Task: estimate the r2SCAN with HSE06 band edges result for F_O in O12P4RbTm in P21/c (site 4e at 0.37 0.03 0.34, in the growth that favours it most).
Answer: formation energy with Fermi level at valence band top (charge +1) -2.78 eV, formation energy with Fermi level at valence band top (charge 0) 2.57 eV and formation energy with Fermi level at valence band top (charge -1) 6.67 eV

Task: estimate the r2SCAN with HSE06 band edges result for substitutional iron on the dysprosium site in DyBi$_2$O$_4$I in P4/mmm, #123 (in the growth limit that most favours this defect).
Answer: formation energy with Fermi level at valence band top (charge 0) 1.84 eV and formation energy with Fermi level at valence band top (charge -1) 3.44 eV

Q: What does r2SCAN+rVV10 with HSE06 band edges give for H_i in Ga2S2Te in Cc (in the growth that favours it most)?
A: The formation energy with Fermi level at valence band top (charge +1) is -0.15 eV and the formation energy with Fermi level at valence band top (charge -1) is 2.95 eV.

Q: What does r2SCAN with HSE06 band edges give for Li_Mg in MgO6Pd2Pt in Cmmm (in equilibrium with the phases into which the crystal would decompose)?
A: The formation energy with Fermi level at valence band top (charge 0) is 0.89 eV and the formation energy with Fermi level at valence band top (charge -1) is 0.90 eV.